Simulation summary

amorphous SiO2 with 4.1 OH per nm², reaction O-[C5H13O2Si]* + Ru(EtCp)(dmpd) → O-Ru(EtCp)* + [C5H13O2Si]dmpd (Ru(EtCp)(dmpd) = (2,4-dimethylpentadienyl)(ethylcyclopentadienyl)ruthenium) at a full inhibitor layer of trimethoxy(propyl)silane (bound by Si(nPr)(OMe)3 + H* → SiC5H13O2* + CH4O; 2.8 per nm²), 1.45 nm² cell by HSE06-D3(BJ)//r2SCAN+rVV10 (remark: not checked against measurements; a structure isn't fully relaxed; from a constrained structure, not a true saddle; one patch of a glass that a learned potential made; the slab has a lower form) => energy of the transition state with respect to the separated reactants 5.19 eV, activation barrier from the adsorbed state 5.86 eV
bare (0001) face of ruthenium, reaction Ru(dmpd)2 → C14H21Ru* + H* (by C-H scission; Ru(dmpd)2 = bis(2,4-dimethylpentadienyl)ruthenium) at a full inhibitor layer of acetic acid (bound by AcOH → C2H3O2* + ½ H2; 7.6 per nm²), supercell area of 1.57 nm² by r2SCAN+rVV10 (remark: not checked against measurements; from a constrained structure, not a true saddle; the inhibitors move aside, over an unknown barrier) => energy of the transition state with respect to the separated reactants 4.06 eV, activation barrier from the adsorbed state 4.59 eV, shift of the transition-state energy by the inhibitor, inhibited less uninhibited surface, each at its best site 7.71 eV
amorphous Al2O3 surface with an OH density of 7.2 nm⁻², reaction [C5H7O2]* + MoO2Cl2 → Cl* + [C5H7O2]MoO2Cl* at a full inhibitor layer of acetylacetone (enol) (bound by Hacac + OH* → C5H7O2* + H2O; 3.6 per nm²), less one molecule per cell,, supercell area of 1.11 nm² by rev-vdW-DF2//r2SCAN+rVV10 (remark: not checked against measurements; a surface atom is drawn up, over an unknown barrier; from a constrained structure, not a true saddle; one patch of a glass that a learned potential made; the slab has a lower form; the top may be a constrained point on the way into the layer) => energy of the transition state with respect to the separated reactants 0.32 eV, activation barrier from the adsorbed state 0.62 eV
β-Si3N4(0001) with surface group densities of 6.0 nm⁻² (OH) and 6.0 nm⁻² (NH), reaction O-H* + Hf(NMe2)4 → O-Hf(NMe2)3* + HNMe2 (Hf(NMe2)4 = tetrakis(dimethylamido)hafnium) at a full inhibitor layer of bis(dimethylamino)dimethylsilane (bound by SiMe2(NMe2)2 + H* → SiC4H12N* + C2H7N; 2.0 per nm²), supercell area of 1.50 nm² by HSE06-D3(BJ)//r2SCAN+rVV10 (remark: not checked against measurements; a higher saddle may lie on the way; from a constrained structure, not a true saddle; the slab has a lower form) => energy of the transition state with respect to the separated reactants 1.78 eV, activation barrier from the adsorbed state 2.45 eV, shift of the transition-state energy by the inhibitor, inhibited less uninhibited surface, each at its best site 2.78 eV